According to r2SCAN meta-GGA, SrSnSe2 (R-3m) has an E_f of -1.34 eV per atom.
At the r2SCAN meta-GGA level, TeI (R-3m) shows an E_f of -0.04 eV per atom. Experiment gives TeI (α, P-1) a formation enthalpy of -7.95 kJ/mol (298.15 K, vapour pressure).
At the r²SCAN+rVV10 level, Na2CS3 (C2/c) shows an E_f of -0.50 eV per atom.
At the r²SCAN+rVV10 level, HfGeTe (P4/nmm) shows an E_f of -0.77 eV per atom.
At the r2SCAN meta-GGA level, IrZn (C2/m) shows an E_f of -0.24 eV per atom.
According to r²SCAN+rVV10, Y3H2Te3 (R-3m) has an E_f of -1.34 eV per atom.
According to r2SCAN meta-GGA, Hg2Sb4O5Br4 (P21/c) has an E_f of -1.05 eV per atom.
At the r2SCAN meta-GGA level, Mn2AgAu (I4/mmm) shows an E_f of -0.17 eV per atom.
According to r²SCAN+rVV10, AgSb2Se3Cl (C2/m) has an E_f of -0.39 eV per atom.
According to r2SCAN meta-GGA, AuAlBr4 (P-42c) has an E_f of -0.83 eV per atom.
At the r2SCAN meta-GGA level, LaTcRuSi2 (I-4m2) shows an E_f of -0.78 eV per atom.
According to GGA-PBEsol, AlB2-type YB2 has an E_f of -0.63 eV per atom.
At the r2SCAN meta-GGA level, ScAg2 (I4/mmm) shows an E_f of -0.29 eV per atom.
According to r²SCAN+D4, GeF2·H2O (P21) has an E_f of -1.65 eV per atom.
According to HSE06 hybrid DFT, MoSi2As2 (R3m) (no spin) has an E_f of -0.07 eV per atom.
At the r2SCAN meta-GGA level, Al3NbO6 (R3m) shows an E_f of -3.06 eV per atom.
According to r2SCAN meta-GGA, Li2HgAl (F-43m) has an E_f of -0.32 eV per atom.
According to r²SCAN+rVV10, Cd4GeI4 (I-4) has an E_f of -0.37 eV per atom.
According to r²SCAN+rVV10, Rb2MgSiS4 (C2) has an E_f of -1.38 eV per atom.
According to r²SCAN+rVV10, Mg2Pt3ZnSn3 (I-4m2) has an E_f of -0.64 eV per atom.
According to rev-vdW-DF2, BaCdTlH (P4/nmm) has an E_f of -0.37 eV per atom.
According to r²SCAN+rVV10, AgSb2S3Br (P21/m) has an E_f of -0.32 eV per atom.
According to r²SCAN+rVV10, Rb2Hg3Se4 (P-1) has an E_f of -0.70 eV per atom.
At the r2SCAN meta-GGA level, AgGa (Pnma) shows an E_f of 0.02 eV per atom.
According to r2SCAN meta-GGA, CsTlI4 (I-4) has an E_f of -0.87 eV per atom.
According to r²SCAN+rVV10, Li6ZnO4 (P42/nmc) has an E_f of -1.96 eV per atom.
At the r²SCAN+rVV10 level, RuOsGe2Si (Pbcn) shows an E_f of -0.33 eV per atom.
At the rev-vdW-DF2 level, PbGeBr2Cl2 (P1) shows an E_f of -0.92 eV per atom.
At the GGA-PBEsol level, PtZnGe (P42/mmc) shows an E_f of -0.38 eV per atom.
According to r²SCAN+rVV10, ZrCBr (C2/m) has an E_f of -1.09 eV per atom.
At the HSE06+D3 level, GaOCl (Pca21) shows an E_f of -1.70 eV per atom.
According to r2SCAN meta-GGA, Yb2Pd2In (P4/mbm) has an E_f of -0.83 eV per atom.